DFT results

Crystal; System; Functional; Remark; Oxygen-17 quadrupolar coupling C_Q [MHz]
reduced-density amorphous InGaZnO4 (ρ = 4.75 g cm⁻³); "O atom (bonded to 1 In, 1 Ga and 1 Zn; to 1 In, 1 Ga and 2 Zn without the defect; 1.49 Å from the defect) at an O vacancy holding one H (charge +1; as H on metal; the missing O was bonded to 2 In and 1 Ga; nearest metals Ga at 1.9 Å, In at 2.4 Å, In at 2.9 Å, Zn at 3.3 Å and Zn at 4.0 Å)"; HSE06 on r2SCAN geometries; "such values missed their lab check; a learned potential made the glass"; 5.03